formula & space group & method & result \\
\hline
Pd2Ge & Pnma, orthorhombic & DFT-PBE & density of states within about 0.4 eV of the Fermi level 0.229 states/eV per atom \\
MnCuCd2 & P4/mmm, tetragonal & DFT-PBE & net magnetic moment 0.94 μB/atom \\